Computed values

Calculations on the gas-phase reaction Ti(iBu)(NMe2)3 → Ti(NMe2)3 + iBu with r2SCAN-D4//PBE0-D3(BJ) yield a bond dissociation enthalpy at 298 K of 250.5 kJ/mol.